alpha-quartz silica (P3221), P–H defect pair (P_Si–H_i), charge -1, spin 1/2, about C1 symmetry, nucleus: O with 1 Si at 1.59 Å and 1 P at 1.73 Å, 1.73 Å from the atom with the most spin | r2SCAN on HSE06 geometries (remark: this charge is never the stable one; in a test radical the isotropic part was over 25% off the all-electron value) | Fermi contact hyperfine coupling a_iso of ¹⁷O: -39.7 MHz | anisotropic part b of the ¹⁷O hyperfine interaction (A∥ = a_iso + 2b): -15.0 MHz
wurtzite zinc oxide, Ni-on-Zn substitution, charge +1, spin 3/2, about C3v symmetry, nucleus: O with 1 Ni at 1.87 Å and 3 Zn at 2.03 Å, 1.87 Å from the atom with the most spin, mean of 4 alike | DD-PBE0 on HSE06 geometries | Fermi contact hyperfine coupling a_iso of ¹⁷O: -18.5 MHz | anisotropic part b of the ¹⁷O hyperfine interaction (A∥ = a_iso + 2b): -7.25 MHz | ¹⁷O CQ: -2.44 MHz | atomic spin population (Voronoi partitioning): 0.201 electrons
rock-salt magnesium oxide, magnesium divacancy (v_Mg–v_Mg), charge -2, spin 1, about D2h symmetry, nucleus: O with 6 Mg at 2.09 to 2.16 Å, 2.68 Å from the atom with the most spin, mean of 2 alike | DD-PBE0 on HSE06 geometries | Fermi contact hyperfine coupling a_iso of ¹⁷O: -9.97 MHz | anisotropic part b of the ¹⁷O hyperfine interaction (A∥ = a_iso + 2b): -7.50 MHz | ¹⁷O CQ: -1.61 MHz | atomic spin population (Voronoi partitioning): 0.085 electrons
theta-alumina, F-on-O substitution, charge 0, spin 1/2, on the O site with 3 Al at a mean 1.79 Å, about Cs symmetry, nucleus: O with 3 Al at 1.75 to 1.87 Å, 1.75 Å from the atom with the most spin, mean of 2 alike | PBEsol on HSE06 geometries (remark: this charge is never the stable one) | Fermi contact hyperfine coupling a_iso of ¹⁷O: -71.0 MHz | anisotropic part b of the ¹⁷O hyperfine interaction (A∥ = a_iso + 2b): -5.89 MHz | ¹⁷O CQ: 2.54 MHz | atomic spin population (Voronoi partitioning): 0.050 electrons
beta-gallium oxide (C2/m), interstitial C atom, charge +3, spin 1/2, about Cs symmetry, nucleus: O with 1 C at 1.35 Å and 1 Ga at 1.96 Å, 1.35 Å from the atom with the most spin | HSE06 (remark: this charge is never the stable one) | Fermi contact hyperfine coupling a_iso of ¹⁷O: -48.8 MHz | anisotropic part b of the ¹⁷O hyperfine interaction (A∥ = a_iso + 2b): -11.6 MHz | ¹⁷O CQ: -7.20 MHz | asymmetry parameter η: 0.83 | atomic spin population (Voronoi partitioning): 0.066 electrons | Ns↑ − Ns↓ in the atom's PAW sphere: 0.005 electrons
IGZO (InGaZnO4) (P2/m), Zn-on-Ga antisite, Ga and Zn ordered in rows, charge 0, spin 1/2, about Cs symmetry, nucleus: O with 1 Ga at 1.94 Å and 2 Zn at 2.07 Å, with the most spin | DD-PBE0 on HSE06 geometries | Fermi contact hyperfine coupling a_iso of ¹⁷O: -52.1 MHz | anisotropic part b of the ¹⁷O hyperfine interaction (A∥ = a_iso + 2b): -120 MHz | ¹⁷O CQ: -12.3 MHz | atomic spin population (Voronoi partitioning): 0.785 electrons
monoclinic ZrO2 (P21/c), C on O's site next to a vacancy of O, charge +1, spin 1/2, on the O site with 4 Zr at a mean 2.21 Å and the O site with 3 Zr at a mean 2.09 Å, about C1 symmetry, nucleus: O with 3 Zr at 2.03 to 2.19 Å, 3.05 Å from the atom with the most spin | PBEsol on HSE06 geometries (remark: this charge is never the stable one) | Fermi contact hyperfine coupling a_iso of ¹⁷O: -3.48 MHz | anisotropic part b of the ¹⁷O hyperfine interaction (A∥ = a_iso + 2b): -4.64 MHz | ¹⁷O CQ: 0.48 MHz | atomic spin population (Voronoi partitioning): 0.029 electrons
monoclinic HfO2 (P21/c), interstitial Hf, charge +1, spin 1/2, about C1 symmetry, nucleus: O with 4 Hf at 2.11 to 2.25 Å, 3.35 Å from the atom with the most spin | HSE06 | Fermi contact hyperfine coupling a_iso of ¹⁷O: -14.8 MHz | anisotropic part b of the ¹⁷O hyperfine interaction (A∥ = a_iso + 2b): -3.28 MHz | ¹⁷O CQ: -0.96 MHz | asymmetry parameter η: 0.10 | atomic spin population (Voronoi partitioning): 0.050 electrons | Ns↑ − Ns↓ in the atom's PAW sphere: 0.002 electrons
sinoite (disilicon dinitride oxide), N–H defect pair (N_O–H_i), charge -1, spin 1/2, about Cs symmetry, nucleus: O with 2 Si at 1.62 to 1.63 Å, 3.81 Å from the atom with the most spin, mean of 2 alike | HSE06 (remark: this charge is never the stable one) | Fermi contact hyperfine coupling a_iso of ¹⁷O: -11.0 MHz | anisotropic part b of the ¹⁷O hyperfine interaction (A∥ = a_iso + 2b): -0.28 MHz | ¹⁷O CQ: -5.41 MHz | asymmetry parameter η: 0.06 | atomic spin population (Voronoi partitioning): 0.004 electrons | Ns↑ − Ns↓ in the atom's PAW sphere: 0.001 electrons
argutite (germanium dioxide), N-on-O substitution, charge 0, spin 1/2, about C2v symmetry, nucleus: O with 3 Ge at 1.88 to 1.90 Å, 2.47 Å from the atom with the most spin | r2SCAN on HSE06 geometries (remark: in a test radical the isotropic part was over 25% off the all-electron value) | Fermi contact hyperfine coupling a_iso of ¹⁷O: 5.79 MHz | anisotropic part b of the ¹⁷O hyperfine interaction (A∥ = a_iso + 2b): -1.58 MHz
bixbyite In2O3 (Ia-3), vacancy of In, charge +1, spin 1, on the In site with 6 O at a mean 2.19 Å, about C1 symmetry, nucleus: O with 3 In at 2.17 to 2.29 Å, with the most spin | r2SCAN on HSE06 geometries (remark: a lower, rearranged state exists; the state is in doubt; in a test radical the isotropic part was over 25% off the all-electron value) | Fermi contact hyperfine coupling a_iso of ¹⁷O: -43.8 MHz | anisotropic part b of the ¹⁷O hyperfine interaction (A∥ = a_iso + 2b): -56.3 MHz
hafnium silicate (HfSiO4) (I41/amd), hafnium–oxygen divacancy (v_Hf–v_O), charge -3, spin 1/2, about Cs symmetry, nucleus: O with 1 Si at 1.63 Å and 2 Hf at 2.12 to 2.26 Å, 1.63 Å from the atom with the most spin, mean of 2 alike | r2SCAN on HSE06 geometries (remark: in a test radical the isotropic part was over 25% off the all-electron value) | Fermi contact hyperfine coupling a_iso of ¹⁷O: -40.8 MHz | anisotropic part b of the ¹⁷O hyperfine interaction (A∥ = a_iso + 2b): -10.0 MHz
anatase titanium dioxide, N-on-O substitution, charge +2, spin 1/2, about Cs symmetry, nucleus: O with 3 Ti at 1.90 to 1.98 Å, 2.69 Å from the atom with the most spin, mean of 2 alike | HSE06 (remark: this charge is never the stable one) | Fermi contact hyperfine coupling a_iso of ¹⁷O: -4.71 MHz | anisotropic part b of the ¹⁷O hyperfine interaction (A∥ = a_iso + 2b): -2.83 MHz | ¹⁷O CQ: -1.03 MHz | asymmetry parameter η: 0.84 | atomic spin population (Voronoi partitioning): 0.016 electrons | Ns↑ − Ns↓ in the atom's PAW sphere: 0.001 electrons